| compound | symmetry | system | functional | remark | result |
|---|---|---|---|---|---|
| surface obtained by adding 1.3 Cl atoms per nm² to bare Mo(100) | - | recoil ejection of MoCl from the surface, kick along the outward normal to the group MoCl as a whole with ligands that it shared with its neighbours, which has 9 Mo-Mo and 1 Cl-Mo bonds to the surface and whose Mo lies 2.11 Å below the highest atom, 0.79 nm² cell at 0 K | r²SCAN molecular dynamics | this method missed its lab check on differences between elements' cohesive energies; the threshold for a recoil of one of its atoms alone could be quite different | minimum recoil energy for ejection 7.86 eV; recoil threshold energy normalised by the frozen-atom removal energy 1.04 |
| cubic AlGa7As8 | #216 | copper substitutional on gallium (CuGa), ordered alloy, Wyckoff position 4a, coordinated by 4 As at an average distance of 2.46 Å, chemical potentials referenced to the elemental phases | HSE06 hybrid DFT | not checked against measurements | formation energy with the Fermi level at midgap 1.71 eV; favoured charge state with the Fermi energy at the middle of the band gap -2 e; E_f(q = 0, EF = E_VBM) 2.30 eV; E_f(q = -1, EF = E_VBM) 2.50 eV; E_f(q = -2, EF = E_VBM) 3.19 eV |
| non-crystalline Ta2O5 carrying 4.7 OH per nm² of surface | - | O atom (in C9H21O3Ti; bonded to C and Ti; accepting an H bond from O; one of 3 alike) of the adsorbed product of the step O-H* + Ti(OiPr)4 → O-Ti(OiPr)3* + iPrOH, surface coverage 0.79 nm⁻² | HSE06 ΔSCF on r²SCAN+rVV10 geometries | its lab check passed, but had no case like this; one small patch, and a learned potential made the glass; the surface is metastable, as it has a lower form; the product may have lower forms | O 1s core-level binding energy (CLBE, from the surface's pre-adsorption vacuum level, aligned to one measured peak) 535.74 eV; EB(O 1s) − EB(substrate O 1s) 0.43 eV |
| hydroxylated m-HfO2(001) at a bridging OH coverage of 7.6 nm⁻² | - | N atom (bonded to 3 H, and to Hf of the surface; donating an H bond to O) of intact adsorbed NH3, surface coverage 0.95 nm⁻² | PBEsol ΔSCF on r²SCAN+rVV10 geometries | not checked against measurements | EB(N 1s) − EB(N 1s of N bonded to 3 H in gas-phase NH3) -0.36 eV |